InTe (R-3m) was studied in r²SCAN with spin–orbit coupling (remark: The undoped crystal's own electrons and holes change the coefficient by 10 μV/K or more up to 10¹⁸ per cm³ at 600 K and up to 10¹⁹ at 900 K, and the second set's often at heavier doping and lower temperature too. Those values hang on the gap, and on giving electrons and holes the same relaxation time. r2SCAN usually makes a gap too narrow. HSE06 gives these bands a gap of 0.84 eV), where its intrinsic carrier density at 300 K equals 2.1e+14 cm⁻³, its intrinsic carrier density at 600 K equals 1.3e+17 cm⁻³ and its intrinsic carrier density at 900 K equals 1.5e+18 cm⁻³.